Ni(Me-amd) adsorbed on Ni/Si-terminated NiSi(111) (Me-amd: N,N'-dimethylacetamidinate) was studied in rev-vdW-DF2 (remark: this method missed its lab check), where its E_f (vs. Ni(s), CH4(g), NH3(g), H2(g)) equals 1.94 eV.

Within rev-vdW-DF2, the reaction NH3* + Cl* → NH2* + HCl* on Ni-terminated δ-Ni2Si(100) (axes b < a < c) (remark: this method missed its lab check) is found to have a barrier height from the separately adsorbed reactants of 1.39 eV.

Within r²SCAN+rVV10, polar orthorhombic (Pca21) Hf0.5Zr0.5O2 with Y on 6.25% of the cation sites and compensating vacancies on 1.56% of the O sites ((111) film at -3% biaxial strain, one quasi-random Hf15Zr15Y2O63 cell, uniform polarization reversal with oxygen crossing the cation planes, through Pbcm) (remark: not checked against measurements) is found to have a polarization reversal barrier of 122.7 meV per formula unit, an energy of the polarization-reversed state with respect to the starting state, for a fixed dopant arrangement of 12.0 meV per formula unit, a P_s along c (ΔP/2) of 65.4 μC cm⁻² and a P_s along the film normal of 39.5 μC cm⁻².

Within r2SCAN, B in an interstitial site at the coincidence boundary between TiSi2(001) (C54 phase) and TiN(111) (Ti-terminated) (area per solute 1.38 nm², commensurate at 7:19 surface cells, twist angle of 4.2°, in-plane strains of -3.1% and -3.6% in TiN, lattice axes labelled a < b < c) (remark: this method missed its lab check; an idealized interface, with no sites tried inside the TiN; may not be fully relaxed; the host has moments that may be an artifact; the interface was relaxed in a higher electronic state; the conductor would break within itself first) is found to have an effect of solute on work of separation, per solute atom, Rice-Wang (positive = cohesion-enhancing, negative = embrittling), TiN-side fracture surface carrying the solute of 1.30 eV and a segregation-induced change in W_sep per unit area (solute staying on the TiN fracture surface) of 0.15 J m⁻².

dissociative ionization of gaseous GeF(OH)2 into Ge(OH)2 + F⁺ + 2 e⁻ by electron impact was studied in CCSD(T)//ωB97X-D3(BJ) (remark: not checked against measurements), where its E_th (thermochemical, 0 K) equals 20.42 eV.

A hydrogen interstitial defect adjacent to antisite zinc on the gallium sublattice (H_{i}–Zn_{Ga}) in indium gallium zinc oxide (space group P2/m) (Ga and Zn ordered in rows, charge +1, spin 1/2, about C1 symmetry, nucleus: Zn with 5 O at 1.93 to 2.17 Å, part of the defect, 2.06 Å from the atom with the most spin) was studied in PBEsol on HSE06 geometries, where its ⁶⁷Zn electric quadrupole coupling e²qQ/h equals 14.5 MHz and its atomic spin population (Voronoi partitioning) equals 0.007 electrons.

Within RPBE//rev-vdW-DF2, atomic Cl adlayer on Si-terminated tetragonal WSi2(112) (surface cell area 1.24 nm²) (remark: not checked against measurements) is found to have an adlayer formation energy per adsorbate at 0.8/nm², with gas-phase Cl2 as the reference state of -2.19 eV, an adlayer formation energy per adsorbate at 3.2/nm², with gas-phase Cl2 as the reference state of -2.14 eV and an adlayer formation energy per adsorbate at 4.8/nm², with gas-phase Cl2 as the reference state of -2.08 eV.

Within LDA, layered hexagonal Al0.67Sc0.33N alloyed with Y (12.5% of the cation sublattice), flat layers imposed (0 GPa, Al26Sc16Y6N48 quasirandom supercell, single configuration) (remark: not checked against measurements) is found to have a lattice parameter a of 3.487 Å and a lattice parameter c of 4.365 Å.